HSE12 predicts that MgV2Cl6 (space group C2/m) (remark: not the ground state; doubtful) has a hole mass (harmonic mean over directions) of 5.768 m_e.
PBEsol+D3 gives the (010) surface of MgZnS2 (space group Pmc21) (13.5 Å film) an electron affinity of 3.51 eV.
LDA gives TiTaIn2(110) surface (space group P4/mmm) (8.3 Å thick layer) a density of states within about 0.2 eV of the Fermi level of 0.919 states/eV per atom.
r²SCAN predicts that the (100) surface of CaRhNiSi2 (space group I-4m2) (7.9 Å film) has a surface energy of 1.58 J/m².
GGA-PBEsol gives ordered CuGa0.75Al0.25Se2 (space group P1) a lattice constant a of 5.566 Å, a lattice constant b of 6.789 Å and a lattice constant c of 10.39 Å.
vdW-DF-cx predicts that pyrite-type PdSe2(010) surface (9.0 Å thick layer) (remark: doubtful: it includes the strain energy of another functional's geometry) has a surface energy of 0.53 J/m².
rev-vdW-DF2 gives the (001) surface of Sc3Au2Ga4 (space group C2/m) (21.9 Å film) (remark: doubtful: it includes the strain energy of another functional's geometry) a surface energy of 1.21 J/m².
PBE0 gives a neutral vacancy on the La sublattice (V_La) (site 1 of 2) in La3FeAl2O9 (space group P-3m1) (cell size N_atoms = 45) (remark: doubtful) a theoretical widest gap near the Fermi level of 3.347 eV.
LDA gives a (10-10) film of CrGe (about 12 Å thick, with Pb for the outermost Ge) a theoretical band gap of 0.00 eV.
HISS gives a sheet of ordered In0.25Ga0.75Te0.25Se0.75 (space group Cm) (1-layer) a theoretical smallest direct gap of 2.197 eV and a hole mass (harmonic mean over directions) of 0.237 m_e.
r²SCAN gives substitutional Se on the P site (Se_P) in a sheet of GeP (1/24 substitution) (remark: doubtful) a work function of 4.29 eV.
GGA-PBEsol predicts that substitutional Si on the O site (Si_O) in ilmenite-type LiNbO3 (space group R-3) (1/24 substitution) has a substitution energy of 7.15 eV.
r²SCAN gives a neutral vacancy on the Sn sublattice (V_Sn) (next to 3 Se and 3 Sn) in Sn5Se4 (space group P21/c) (36-site supercell, μ_Sn at the Sn-rich limit) (remark: doubtful: it includes the strain energy of another functional's geometry) a defect formation energy of 0.83 eV.
r2SCAN+rVV10 predicts that SrCrMn2F8(100) surface (space group Cmmm) (3.5 Å thick layer) (remark: not the ground state) has a largest spin moment on one atom of 4.322 μB.
PBEsol+D3 gives MgB2S4(100) surface (space group I4/m) (13.5 Å thick layer) a theoretical smallest direct gap of 2.280 eV.
r²SCAN predicts that substitutional S on the Te site (S_Te) (site 2 of 3) in Cd2ZnTe3 (space group Cc) (1/18 substitution) has a theoretical widest gap near the Fermi level of 1.264 eV and a theoretical gap between filled and empty levels of 1.264 eV.
MS1 predicts that a neutral vacancy on the P sublattice (V_P) (next to 4 Ga) in ordered Ga0.75Al0.25P (space group I212121) (cell size N_atoms = 32) has a largest spin moment on one atom of 0.086 μB.
r²SCAN predicts that ScHfPt6 (space group P4/mmm) has a volume of 15.9 Å³ per atom.
MS-B86bl predicts that a neutral Au vacancy (next to 3 Ag, 1 Au and 8 Pd) in Pd4Au2Ag (space group P1) (28-atom cell) has a density of states within about 0.4 eV of the Fermi level of 1.093 states/eV per atom.
r2SCAN+D3(BJ)-ATM predicts that neutral antisite S on the Se sublattice (S_Se) in ordered Cd0.5Hg0.5S0.5Se0.5 (space group Pmn21) (cell size N_atoms = 32) has a theoretical widest gap near the Fermi level of 0.399 eV and a theoretical gap between filled and empty levels of 0.399 eV.
HISS predicts that neutral antisite Pt on the Mo sublattice (Pt_Mo) in Mo2RhPt (space group P4/mmm) (cell size N_atoms = 32) has a density of states within about 0.4 eV of the Fermi level of 0.477 states/eV per atom.
r²SCAN gives Cu9Co2Sb (space group P-3m1) (remark: not the ground state; doubtful) a density of states within about 0.4 eV of the Fermi level of 0.351 states/eV per atom and an energy of mixing from Cu3Sb and Cu3Co in the Pm-3m structure of 22.00 meV/atom.
SG4 predicts that Zr4CuSe4S4 (space group I-4m2) has a density of states within about 0.4 eV of the Fermi level of 0.311 states/eV per atom.
LDA gives TiSe(110) surface (space group Pnma) (4.5 Å thick layer) (remark: doubtful: it includes the strain energy of another functional's geometry) a surface energy of 1.39 J/m².